Calculated properties

- Sn₃AgAu₄La₂ (P4̄m2): PBEsol+U DOS near E_F (about ±0.2 eV) 0.520 states/eV per atom